{"formula": "thermal ALD of Ru on Ru(0001) from Ru(Me-amd)2(CO)2, then N2O", "case": "doses: 10 Pa for 2 s then 100 Pa for 10 s, with 5 s purges, Me-amd: N,N'-dimethylacetamidinate", "xc": "a mean-field microkinetic model on rev-vdW-DF2 (worse than guessing on published processes)", "remark": "this model missed its lab check; the model has no sink for the precursor's carbon, so any that stays limits growth; self-limited growth, with solid C favoured", "net Ru loading per cycle at T = 200 °C [atoms/nm²]": 0.64}
{"formula": "thermal RuSi ALD with [RuCl₂(CO)₃]2 in the first half-cycle and SiH₂I₂ in the second on the Ru/Si-terminated RuSi(110) substrate (CsCl structure type)", "case": "doses: 10 Pa for 2 s then 100 Pa for 10 s, with 5 s purges", "xc": "a mean-field microkinetic model on rev-vdW-DF2 (worse than guessing on published processes)", "remark": "this model missed its lab check; growth from the precursor alone may be false; the model has no sink for the precursor's carbon, so any that stays limits growth; some by-products' volatility is assumed; self-limited growth, off the film's composition, with solid SiC favoured", "net Ru loading per cycle at T = 100 °C [atoms/nm²]": 0.64, "net Si loading per cycle at T = 100 °C [atoms/nm²]": 0.95}